When a top Zr atom (originally bonded to 6 F) carrying 1 acac (the surface has 1 F fewer) on β-ZrF₄ (1̄11) surface (1.80 nm² cell) is calculated with r2SCAN+rVV10, the q_Bader(Zr) is 2.86 e, the total net charge on the ligands (Bader) is -0.54 e, the outward atomic displacement of Zr is 0.12 Å, the shortest surface bond of the Zr atom is 2.05 Å and the number of bonds anchoring the zirconium atom to the surface that remain is 5.

When a top Zr atom (originally bonded to 6 O) carrying 2 Me2amd (the surface has 2 H on its O atoms; Me2amd = N,N'-dimethylacetamidinate) on adsorbate-free m-ZrO₂(1̄11) (1.33 nm² cell) is calculated with r2SCAN+rVV10 (remark: a state may be metastable), the q_Bader(Zr) is 2.66 e, the total net charge on the ligands (Bader) is -1.30 e, the outward atomic displacement of Zr is 0.05 Å, the shortest surface bond of the Zr atom is 2.09 Å and the number of bonds anchoring the zirconium atom to the surface that remain is 5.

We ran r2SCAN+rVV10 on a top Zr atom (originally bonded to 6 F) carrying 2 NMe2 (the surface has 2 F fewer) on β-ZrF₄ (100) surface (1.54 nm² cell) (remark: a state may be metastable) and found that its q_Bader(Zr) is 2.65 e, its total net charge on the ligands (Bader) is -0.90 e, its outward atomic displacement of Zr is 0.10 Å, its shortest surface bond of the Zr atom is 2.06 Å and its number of bonds anchoring the zirconium atom to the surface that remain is 4.